Simulation summary

Compound & Symmetry & System & Theory & Average volume per atom [Å3/atom] \\
\hline
V5Ru & Cmmm & +1.5% biaxial strain in the (100) plane & SG4 & 13 \\